compound; case; method; remark; activation barrier for a jump into an adjacent vacant Ni site [eV]
P-for-Ni substitution in amorphous Ni60Nb40; average over sites; PBEsol on r2SCAN geometries; "not checked against measurements; a learned potential made the glass; only 2 sites gave a value; sites were chosen for an easy hop of the host's atom"; 0.23